formula; space group; case; functional; lowest Γ-point phonon frequency excluding acoustic modes (imaginary reported as negative) [cm^-1]
LiSc2TaO6; R3; +0.75% biaxial strain in the (0001) plane; hybrid DFT (HSE06); 154.8
silver silicide (Ag4Si); #121; -; DFT-PBEsol; 51.82